Calculations on AlScMgS4 in Imma, #74 with PET-OMAD-S (machine-learned potential) (remark: without LO-TO splitting) yield a maximum zone-center phonon frequency (no LO-TO splitting) of 418 cm-1.
Calculations on CaCs2I4 in I4/mmm, #139 ((001) biaxial strain, ε = +1.6%) with PBEsol (remark: without LO-TO splitting) yield a maximum zone-center phonon frequency (no LO-TO splitting) of 177 cm-1.
Calculations on Ga5AlN5As in P3m1 with PBEsol (remark: without LO-TO splitting) yield a maximum zone-center phonon frequency (no LO-TO splitting) of 711 cm-1.
With r2SCAN+D3(BJ), we obtain for Mo3S4SeTe in Cm, #8 (remark: without LO-TO splitting) a maximum zone-center phonon frequency (no LO-TO splitting) of 443 cm-1.
With LDA, we obtain for ordered RbSe0.75S0.25 in P3m1, #156 (remark: without LO-TO splitting) a maximum zone-center phonon frequency (no LO-TO splitting) of 363 cm-1.
With r2SCAN, we obtain for GaScCO in R-3m, #166 (lattice fixed to that of ScAlCO) (remark: without LO-TO splitting) a maximum zone-center phonon frequency (no LO-TO splitting) of 696 cm-1.
Calculations on BiNiIn2AgSb in C2, #5 (at p = 8 GPa) with MACE-MPA-0 (machine-learned potential) (remark: without LO-TO splitting) yield a maximum zone-center phonon frequency (no LO-TO splitting) of 192 cm-1.
With r2SCAN, we obtain for Li5PS in P4/mmm, #123 (+1.6% uniaxial deformation along [001], cell otherwise fixed) (remark: without LO-TO splitting) a maximum zone-center phonon frequency (no LO-TO splitting) of 479 cm-1.